DFT results

Crystal & Symmetry & System & Theory & Remark & Result \\
\hline
(11$\bar{2}$0)-oriented CaAuSb surface & P6$_3$mc & 9.3-Å-thick slab & PBEsol & - & electron affinity 3.55 eV \\
(100)-oriented AgCu$_2$Al surface & Pmmn & 8.6-Å-thick slab & PBEsol+D3(BJ) & - & density of states within about 0.2 eV of the Fermi energy 0.380 states/eV per atom \\
(010)-oriented La$_2$Ni$_2$Ga surface & C2/c & 11.0-Å-thick slab & EV93 & - & work function 2.57 eV \\
Ba3Au9Sn2 & C2/m & - & r2SCAN & - & a-axis length 15.26 angstrom; unit cell dimension b 9.907 angstrom; c 4.803 angstrom \\
(10$\bar{1}$0)-oriented Be$_2$Ru surface & P6$_3$/mmc & 3.7-Å-thick slab & PBEsol & - & work function 4.70 eV \\
(100)-oriented Mn$_4$GaAl surface & Cmmm & 3.9-Å-thick slab & PBEsol+DMFT & doubtful: the result may owe much to the strain of another method's geometry & long-time d-shell moment in the paramagnet (maximum over sites) 3.323 μ_B; largest equal-time local magnetic moment of any d shell 3.529 μ_B \\
(100)-oriented NiAu$_5$ surface & C2/m & 8.7-Å-thick slab & HSE06 & doubtful: it includes the strain energy of another functional's geometry & γ$_{surf}$ 0.95 J/m² \\
Sr5Zn6 & C2/m & Ga substituting for Zn (site 3 of 3), 1 in 18 & r2SCAN & - & a-axis length 4.562 angstrom; unit cell dimension b 31.79 angstrom; c 4.511 angstrom; average bond length at the dopant site (3 nearest neighbors) 2.570 angstrom; relative change in volume per atom 0.041 % \\
LiB6C & Amm2 & - & r2SCAN & - & atomic volume 7.4 Å³ per atom \\
(100)-oriented SrAu$_2$ZnGa surface & I$\bar{4}$m2 & 10.7-Å-thick slab & HSE06 & - & work function 3.53 eV \\
ZnSiO$_3$ & Ibam & Be substituting for Si, site fraction 1/8 & r2SCAN & - & a-axis length 9.225 angstrom; unit cell dimension b 10.89 angstrom; c 5.499 angstrom; average bond length at the dopant site (4 nearest neighbors) 1.605 angstrom; relative change in volume per atom -0.796 % \\
(0001)-oriented Mg$_4$In$_3$ surface & P6$_3$/m & 7.9-Å-thick slab & HSE06 & - & calculated band gap 0.00 eV \\